Relaxed structures from a DFT study of HI adsorbed on Mo(110) precovered with 2.3 acac per nm²

They can include metastable forms and reference structures, such as a clean host or a free molecule. Learned potentials proposed many of the starting structures, and made any amorphous part.

A slab (C20H29IMo100O8), relaxed in rev-vdW-DF2 with the first 50 atoms held:
158
Lattice="13.6343 0 0 -4.5448 12.8545 0 0 0 25" pbc="T T F"
Mo 0 0 6
Mo 2.727 0 6
Mo 5.454 0 6
Mo 8.181 0 6
Mo 10.907 0 6
Mo -0.909 2.571 6
Mo 1.818 2.571 6
Mo 4.545 2.571 6
Mo 7.272 2.571 6
Mo 9.998 2.571 6
Mo -1.818 5.142 6
Mo 0.909 5.142 6
Mo 3.636 5.142 6
Mo 6.363 5.142 6
Mo 9.089 5.142 6
Mo -2.727 7.713 6
Mo 0 7.713 6
Mo 2.727 7.713 6
Mo 5.454 7.713 6
Mo 8.181 7.713 6
Mo -3.636 10.284 6
Mo -0.909 10.284 6
Mo 1.818 10.284 6
Mo 4.545 10.284 6
Mo 7.272 10.284 6
Mo 0.909 1.286 8.226
Mo 3.636 1.286 8.226
Mo 6.363 1.286 8.226
Mo 9.089 1.286 8.226
Mo 11.816 1.286 8.226
Mo 0 3.856 8.226
Mo 2.727 3.856 8.226
Mo 5.454 3.856 8.226
Mo 8.181 3.856 8.226
Mo 10.907 3.856 8.226
Mo -0.909 6.427 8.226
Mo 1.818 6.427 8.226
Mo 4.545 6.427 8.226
Mo 7.272 6.427 8.226
Mo 9.999 6.427 8.226
Mo -1.818 8.998 8.226
Mo 0.909 8.998 8.226
Mo 3.636 8.998 8.226
Mo 6.363 8.998 8.226
Mo 9.089 8.998 8.226
Mo -2.727 11.569 8.226
Mo 0 11.569 8.226
Mo 2.727 11.569 8.226
Mo 5.454 11.569 8.226
Mo 8.181 11.569 8.226
Mo 5.48 0.03 10.416
Mo 8.195 0.013 10.405
Mo 7.279 2.577 10.45
Mo 9.092 5.136 10.445
Mo -1.808 5.156 10.416
Mo 6.369 5.153 10.409
Mo -0.008 7.72 10.44
Mo 5.455 7.684 10.409
Mo 10.907 7.702 10.43
Mo -3.604 10.31 10.425
Mo -4.517 12.852 10.444
Mo 2.762 0.007 10.457
Mo 1.8 2.56 10.463
Mo 4.511 2.585 10.498
Mo 10.023 2.551 10.491
Mo 12.716 2.565 10.497
Mo 3.627 5.12 10.504
Mo 0.906 5.161 10.456
Mo 2.729 7.707 10.477
Mo 8.157 7.722 10.477
Mo -0.902 10.29 10.479
Mo 1.799 10.298 10.467
Mo 4.537 10.28 10.46
Mo 7.27 10.266 10.477
Mo 6.358 12.831 10.454
Mo 6.422 1.29 12.532
Mo 0.892 1.169 12.615
Mo 9.092 1.299 12.647
Mo 8.145 3.904 12.578
Mo 1.738 6.394 12.631
Mo 10.021 6.386 12.564
Mo -0.912 6.46 12.645
Mo 3.642 8.939 12.563
Mo -1.832 8.999 12.604
Mo 9.136 8.973 12.597
Mo 5.386 11.526 12.595
Mo 8.167 11.473 12.65
Mo -2.743 11.573 12.644
Mo 2.737 11.573 12.635
Mo 11.817 1.151 12.664
Mo 3.683 1.375 12.659
Mo -0.062 3.82 12.664
Mo 2.615 3.834 12.709
Mo 5.575 3.888 12.676
Mo 10.871 3.937 12.685
Mo 4.54 6.378 12.661
Mo 7.317 6.442 12.655
Mo 6.196 8.924 12.699
Mo 0.88 8.982 12.662
Mo 0.047 11.689 12.688
O 2.405 9.944 14.061
O 10.498 1.634 14.246
O -0.372 1.389 14.263
O 3.564 2.803 14.306
O 2.469 5.326 14.282
O 7.147 7.867 14.278
O -2.199 10.352 14.314
O 6.024 10.409 14.254
C 0.174 10.416 14.473
C 8.357 8.508 14.63
C 1.531 10.984 14.559
C -1.082 11.142 14.64
C -0.278 2.745 14.657
C 10.708 2.959 14.679
C 4.763 3.438 14.696
C 12.074 3.451 14.74
C 3.716 5.862 14.683
H 0.13 9.308 14.691
C 8.378 9.965 14.695
C 7.279 10.93 14.661
C 4.791 4.887 14.798
H 9.259 10.334 15.229
H 5.764 1.63 15.323
H -1.496 4.355 15.345
H 9.323 6.703 15.325
H 8.701 3.2 15.427
H 5.658 5.257 15.354
I -0.504 6.868 15.479
H 2.88 7.681 15.501
H 1.626 2.436 15.63
H -2.321 12.593 15.627
C 5.536 2.636 15.714
C 9.145 7.741 15.664
H 3.126 11.956 15.656
H 6.396 12.634 15.652
C 0.666 2.933 15.824
C 9.738 3.377 15.758
C 3.601 6.899 15.778
H 10.115 8.222 15.847
C 2.095 11.606 15.817
C 7.162 11.869 15.838
C -1.37 12.066 15.798
H 4.576 7.381 15.948
H -0.588 12.825 15.918
H 6.485 3.127 15.966
H 0.874 4 15.991
H 9.847 4.444 15.996
H 8.116 12.386 16.012
H 1.487 12.463 16.132
H -1.725 6.28 16.524
H 4.938 2.523 16.639
H 8.58 7.696 16.616
H 2.098 10.862 16.634
H 0.218 2.51 16.743
H 9.915 2.788 16.679
H 3.269 6.429 16.724
H 6.892 11.3 16.747
H -1.452 11.488 16.738

A slab (C20H29IMo100O8), relaxed in rev-vdW-DF2 with the first 50 atoms held:
158
Lattice="13.6343 0 0 -4.5448 12.8545 0 0 0 25" pbc="T T F"
Mo 0 0 6
Mo 2.727 0 6
Mo 5.454 0 6
Mo 8.181 0 6
Mo 10.907 0 6
Mo -0.909 2.571 6
Mo 1.818 2.571 6
Mo 4.545 2.571 6
Mo 7.272 2.571 6
Mo 9.998 2.571 6
Mo -1.818 5.142 6
Mo 0.909 5.142 6
Mo 3.636 5.142 6
Mo 6.363 5.142 6
Mo 9.089 5.142 6
Mo -2.727 7.713 6
Mo 0 7.713 6
Mo 2.727 7.713 6
Mo 5.454 7.713 6
Mo 8.181 7.713 6
Mo -3.636 10.284 6
Mo -0.909 10.284 6
Mo 1.818 10.284 6
Mo 4.545 10.284 6
Mo 7.272 10.284 6
Mo 0.909 1.286 8.226
Mo 3.636 1.286 8.226
Mo 6.363 1.286 8.226
Mo 9.089 1.286 8.226
Mo 11.816 1.286 8.226
Mo 0 3.856 8.226
Mo 2.727 3.856 8.226
Mo 5.454 3.856 8.226
Mo 8.181 3.856 8.226
Mo 10.907 3.856 8.226
Mo -0.909 6.427 8.226
Mo 1.818 6.427 8.226
Mo 4.545 6.427 8.226
Mo 7.272 6.427 8.226
Mo 9.999 6.427 8.226
Mo -1.818 8.998 8.226
Mo 0.909 8.998 8.226
Mo 3.636 8.998 8.226
Mo 6.363 8.998 8.226
Mo 9.089 8.998 8.226
Mo -2.727 11.569 8.226
Mo 0 11.569 8.226
Mo 2.727 11.569 8.226
Mo 5.454 11.569 8.226
Mo 8.181 11.569 8.226
Mo 5.48 0.03 10.416
Mo 8.195 0.013 10.406
Mo 7.279 2.578 10.45
Mo 9.092 5.136 10.445
Mo -1.808 5.157 10.416
Mo 6.369 5.153 10.409
Mo -0.008 7.72 10.439
Mo 5.455 7.684 10.409
Mo 10.907 7.703 10.43
Mo -3.604 10.31 10.425
Mo -4.517 12.852 10.444
Mo 2.762 0.007 10.457
Mo 1.8 2.561 10.464
Mo 4.511 2.585 10.498
Mo 10.022 2.552 10.491
Mo 12.716 2.565 10.497
Mo 3.627 5.12 10.504
Mo 0.905 5.161 10.457
Mo 2.729 7.707 10.477
Mo 8.157 7.722 10.477
Mo -0.902 10.29 10.478
Mo 1.799 10.298 10.467
Mo 4.537 10.28 10.46
Mo 7.27 10.266 10.476
Mo 6.358 12.832 10.454
Mo 6.421 1.29 12.532
Mo 0.892 1.169 12.614
Mo 9.092 1.299 12.646
Mo 8.145 3.904 12.578
Mo 1.736 6.395 12.631
Mo 10.02 6.387 12.565
Mo -0.912 6.461 12.645
Mo 3.642 8.939 12.563
Mo -1.832 9.001 12.604
Mo 9.137 8.973 12.597
Mo 5.386 11.526 12.596
Mo 8.167 11.473 12.649
Mo -2.743 11.574 12.643
Mo 2.737 11.573 12.636
Mo 11.816 1.151 12.665
Mo 3.683 1.375 12.659
Mo -0.063 3.821 12.666
Mo 2.615 3.834 12.71
Mo 5.575 3.887 12.676
Mo 10.87 3.938 12.685
Mo 4.539 6.379 12.662
Mo 7.317 6.442 12.654
Mo 6.196 8.924 12.697
Mo 0.88 8.982 12.662
Mo 0.046 11.69 12.688
O 2.401 9.94 14.058
O 10.497 1.629 14.247
O -0.372 1.393 14.262
O 3.562 2.802 14.307
O 2.471 5.327 14.281
O 7.146 7.868 14.277
O -2.2 10.356 14.316
O 6.02 10.407 14.256
C 0.173 10.417 14.474
C 8.357 8.51 14.627
C 1.531 10.982 14.559
C -1.082 11.145 14.639
C -0.283 2.748 14.66
C 10.703 2.956 14.678
C 4.762 3.436 14.696
C 12.068 3.45 14.743
C 3.718 5.861 14.685
H 0.126 9.309 14.691
C 8.376 9.969 14.688
C 7.274 10.931 14.66
C 4.793 4.886 14.797
H 9.257 10.339 15.224
H 5.761 1.627 15.322
H -1.506 4.355 15.347
H 9.323 6.71 15.339
H 8.693 3.192 15.419
H 5.661 5.254 15.353
I -0.511 6.867 15.482
H 2.88 7.676 15.507
H 1.624 2.443 15.63
H -2.314 12.607 15.621
C 5.535 2.634 15.713
C 9.139 7.749 15.67
H 3.129 11.949 15.654
H 6.387 12.63 15.658
C 0.661 2.935 15.827
C 9.729 3.372 15.753
C 3.605 6.896 15.782
C 2.098 11.599 15.816
C 7.158 11.868 15.838
C -1.369 12.071 15.797
H 4.579 7.381 15.948
H 10.106 8.235 15.858
H -0.58 12.822 15.922
H 6.485 3.122 15.965
H 0.864 4.003 15.998
H 9.832 4.44 15.991
H 8.111 12.389 16.009
H 1.493 12.456 16.137
H -1.743 6.301 16.523
H 4.937 2.522 16.639
H 8.569 7.708 16.618
H 2.103 10.852 16.631
H 0.216 2.507 16.745
H 9.904 2.785 16.676
H 3.277 6.425 16.728
H 6.896 11.296 16.748
H -1.462 11.493 16.736

A slab (C20H29IMo100O8), relaxed in rev-vdW-DF2 with the first 50 atoms held:
158
Lattice="13.6343 0 0 -4.5448 12.8545 0 0 0 25" pbc="T T F"
Mo 0 0 6
Mo 2.727 0 6
Mo 5.454 0 6
Mo 8.181 0 6
Mo 10.907 0 6
Mo -0.909 2.571 6
Mo 1.818 2.571 6
Mo 4.545 2.571 6
Mo 7.272 2.571 6
Mo 9.998 2.571 6
Mo -1.818 5.142 6
Mo 0.909 5.142 6
Mo 3.636 5.142 6
Mo 6.363 5.142 6
Mo 9.089 5.142 6
Mo -2.727 7.713 6
Mo 0 7.713 6
Mo 2.727 7.713 6
Mo 5.454 7.713 6
Mo 8.181 7.713 6
Mo -3.636 10.284 6
Mo -0.909 10.284 6
Mo 1.818 10.284 6
Mo 4.545 10.284 6
Mo 7.272 10.284 6
Mo 0.909 1.286 8.226
Mo 3.636 1.286 8.226
Mo 6.363 1.286 8.226
Mo 9.089 1.286 8.226
Mo 11.816 1.286 8.226
Mo 0 3.856 8.226
Mo 2.727 3.856 8.226
Mo 5.454 3.856 8.226
Mo 8.181 3.856 8.226
Mo 10.907 3.856 8.226
Mo -0.909 6.427 8.226
Mo 1.818 6.427 8.226
Mo 4.545 6.427 8.226
Mo 7.272 6.427 8.226
Mo 9.999 6.427 8.226
Mo -1.818 8.998 8.226
Mo 0.909 8.998 8.226
Mo 3.636 8.998 8.226
Mo 6.363 8.998 8.226
Mo 9.089 8.998 8.226
Mo -2.727 11.569 8.226
Mo 0 11.569 8.226
Mo 2.727 11.569 8.226
Mo 5.454 11.569 8.226
Mo 8.181 11.569 8.226
Mo 5.48 0.03 10.416
Mo 8.195 0.013 10.406
Mo 7.279 2.577 10.45
Mo 9.093 5.136 10.445
Mo -1.808 5.157 10.417
Mo 6.37 5.153 10.409
Mo -0.008 7.72 10.439
Mo 5.455 7.684 10.409
Mo 10.907 7.703 10.431
Mo -3.604 10.31 10.425
Mo -4.517 12.852 10.444
Mo 2.762 0.007 10.457
Mo 1.8 2.56 10.463
Mo 4.511 2.585 10.497
Mo 10.023 2.551 10.49
Mo 12.716 2.565 10.498
Mo 3.627 5.12 10.504
Mo 0.906 5.161 10.456
Mo 2.729 7.706 10.477
Mo 8.158 7.722 10.478
Mo -0.902 10.29 10.478
Mo 1.799 10.297 10.467
Mo 4.537 10.28 10.46
Mo 7.27 10.266 10.477
Mo 6.358 12.832 10.454
Mo 6.421 1.289 12.532
Mo 0.892 1.169 12.614
Mo 9.092 1.299 12.646
Mo 8.146 3.904 12.578
Mo 1.737 6.396 12.631
Mo 10.021 6.387 12.565
Mo -0.911 6.462 12.646
Mo 3.643 8.939 12.563
Mo -1.831 9.001 12.603
Mo 9.137 8.973 12.598
Mo 5.387 11.526 12.595
Mo 8.168 11.474 12.65
Mo -2.742 11.574 12.643
Mo 2.738 11.573 12.636
Mo 11.816 1.151 12.665
Mo 3.683 1.375 12.657
Mo -0.061 3.821 12.666
Mo 2.615 3.833 12.71
Mo 5.575 3.887 12.675
Mo 10.871 3.938 12.685
Mo 4.54 6.377 12.662
Mo 7.317 6.442 12.654
Mo 6.196 8.923 12.699
Mo 0.881 8.982 12.661
Mo 0.047 11.687 12.687
O 2.403 9.939 14.059
O 10.498 1.631 14.247
O -0.373 1.393 14.261
O 3.561 2.799 14.307
O 2.476 5.326 14.279
O 7.147 7.867 14.278
O -2.199 10.355 14.315
O 6.024 10.409 14.255
C 0.174 10.417 14.474
C 8.357 8.508 14.629
C 1.532 10.982 14.559
C -1.081 11.145 14.638
C -0.281 2.749 14.66
C 10.704 2.957 14.68
C 4.763 3.431 14.694
C 12.069 3.45 14.745
C 3.723 5.858 14.686
H 0.127 9.311 14.694
C 8.377 9.966 14.693
C 7.278 10.931 14.661
C 4.795 4.88 14.799
H 9.258 10.336 15.229
H 5.763 1.62 15.314
H -1.503 4.355 15.349
H 9.328 6.707 15.328
H 8.695 3.196 15.421
H 5.663 5.247 15.355
I -0.497 6.865 15.481
H 2.888 7.676 15.506
H 1.624 2.441 15.631
H -2.317 12.602 15.622
C 5.537 2.626 15.708
C 9.144 7.744 15.665
H 3.127 11.956 15.653
H 6.393 12.634 15.653
C 0.662 2.933 15.828
C 9.731 3.375 15.755
C 3.608 6.891 15.783
C 2.098 11.6 15.816
C 7.16 11.869 15.837
C -1.368 12.071 15.796
H 10.11 8.23 15.852
H -0.583 12.827 15.917
H 6.488 3.114 15.961
H 0.864 3.999 16.002
H 9.836 4.443 15.992
H 4.583 7.371 15.956
H 8.114 12.388 16.011
H 1.489 12.453 16.139
H -1.732 6.316 16.53
H 4.941 2.511 16.634
H 8.577 7.697 16.616
H 2.108 10.852 16.63
H 0.215 2.503 16.744
H 9.906 2.788 16.677
H 3.273 6.421 16.727
H 6.893 11.3 16.747
H -1.455 11.494 16.736

A slab (C20H29IMo100O8), relaxed in rev-vdW-DF2 with the first 50 atoms held:
158
Lattice="13.6343 0 0 -4.5448 12.8545 0 0 0 25" pbc="T T F"
Mo 0 0 6
Mo 2.727 0 6
Mo 5.454 0 6
Mo 8.181 0 6
Mo 10.907 0 6
Mo -0.909 2.571 6
Mo 1.818 2.571 6
Mo 4.545 2.571 6
Mo 7.272 2.571 6
Mo 9.998 2.571 6
Mo -1.818 5.142 6
Mo 0.909 5.142 6
Mo 3.636 5.142 6
Mo 6.363 5.142 6
Mo 9.089 5.142 6
Mo -2.727 7.713 6
Mo 0 7.713 6
Mo 2.727 7.713 6
Mo 5.454 7.713 6
Mo 8.181 7.713 6
Mo -3.636 10.284 6
Mo -0.909 10.284 6
Mo 1.818 10.284 6
Mo 4.545 10.284 6
Mo 7.272 10.284 6
Mo 0.909 1.286 8.226
Mo 3.636 1.286 8.226
Mo 6.363 1.286 8.226
Mo 9.089 1.286 8.226
Mo 11.816 1.286 8.226
Mo 0 3.856 8.226
Mo 2.727 3.856 8.226
Mo 5.454 3.856 8.226
Mo 8.181 3.856 8.226
Mo 10.907 3.856 8.226
Mo -0.909 6.427 8.226
Mo 1.818 6.427 8.226
Mo 4.545 6.427 8.226
Mo 7.272 6.427 8.226
Mo 9.999 6.427 8.226
Mo -1.818 8.998 8.226
Mo 0.909 8.998 8.226
Mo 3.636 8.998 8.226
Mo 6.363 8.998 8.226
Mo 9.089 8.998 8.226
Mo -2.727 11.569 8.226
Mo 0 11.569 8.226
Mo 2.727 11.569 8.226
Mo 5.454 11.569 8.226
Mo 8.181 11.569 8.226
Mo 5.483 0.026 10.423
Mo 8.197 0.009 10.415
Mo -1.815 5.149 10.42
Mo 9.088 5.142 10.446
Mo 0.918 5.152 10.443
Mo 6.369 5.16 10.403
Mo -0.013 7.71 10.438
Mo 5.455 7.692 10.417
Mo 10.893 7.71 10.426
Mo -3.605 10.311 10.43
Mo -4.515 12.85 10.439
Mo 2.768 0 10.455
Mo 10.011 2.548 10.481
Mo 1.802 2.554 10.462
Mo 4.516 2.584 10.495
Mo 7.279 2.579 10.454
Mo 12.71 2.558 10.492
Mo 3.628 5.122 10.505
Mo 2.728 7.71 10.481
Mo 8.153 7.728 10.483
Mo -0.901 10.286 10.485
Mo 1.801 10.296 10.471
Mo 4.537 10.289 10.466
Mo 7.265 10.273 10.479
Mo 6.358 12.838 10.458
Mo 6.421 1.288 12.538
Mo 0.911 1.177 12.597
Mo -0.048 3.847 12.649
Mo 8.114 3.924 12.566
Mo -0.924 6.436 12.551
Mo 1.722 6.387 12.639
Mo 10.026 6.395 12.577
Mo 3.646 8.948 12.57
Mo -1.831 8.969 12.62
Mo 9.133 8.982 12.6
Mo 5.398 11.544 12.631
Mo 8.164 11.488 12.633
Mo -2.731 11.571 12.646
Mo 2.733 11.574 12.645
Mo 11.866 1.206 12.662
Mo 9.095 1.297 12.656
Mo 3.693 1.363 12.659
Mo 2.62 3.819 12.692
Mo 5.569 3.896 12.68
Mo 10.862 3.952 12.707
Mo 4.53 6.374 12.67
Mo 7.3 6.468 12.662
Mo 0.861 8.946 12.67
Mo 6.194 8.961 12.71
Mo 0.045 11.669 12.7
O 10.539 1.961 14.12
O 2.379 9.917 14.054
O -0.347 1.573 14.241
O 3.574 2.792 14.293
O 2.422 5.29 14.274
O 7.148 7.907 14.284
O -2.228 10.325 14.311
O 5.999 10.456 14.359
C 0.14 10.36 14.476
C 8.349 8.554 14.647
C 1.491 10.945 14.556
C 7.29 10.989 14.649
C -1.107 11.108 14.637
C -0.225 2.908 14.693
C 10.781 3.204 14.747
C 4.764 3.44 14.69
C 3.659 5.84 14.677
H 0.076 9.247 14.71
C 8.374 10.008 14.706
C 12.16 3.653 14.788
C 4.763 4.893 14.779
H 9.264 10.374 15.228
H 5.769 1.647 15.35
H 5.613 5.283 15.348
H 9.295 6.74 15.334
H -1.372 4.581 15.361
H 8.766 3.438 15.452
H 2.79 7.629 15.525
H 1.693 2.552 15.626
H 3.066 11.97 15.633
H -2.35 12.544 15.639
H 6.463 12.751 15.583
C 5.535 2.657 15.724
C 9.143 7.781 15.672
C 7.29 12.042 15.737
H 8.228 12.615 15.709
C 0.737 3.045 15.849
C 9.799 3.546 15.826
C 3.518 6.847 15.787
H 10.127 8.242 15.836
C 2.046 11.59 15.803
C -1.391 12.027 15.802
H -0.618 12.796 15.914
H 6.481 3.155 15.973
H 0.947 4.106 16.048
H 4.484 7.329 15.986
H 5.32 9.97 16.049
H 1.418 12.434 16.113
H 9.939 4.583 16.16
H 4.934 2.557 16.649
H 8.593 7.755 16.632
H 2.083 10.856 16.626
H 9.929 2.874 16.696
H 3.184 6.353 16.72
H -1.457 11.448 16.742
H 7.186 11.586 16.735
H 0.299 2.592 16.758
I 5.082 9.705 17.68
